DFT results

At the DFT-HSE06 level, K3PdP2I (space group P21/m) shows a calculated band gap of 1.9 eV.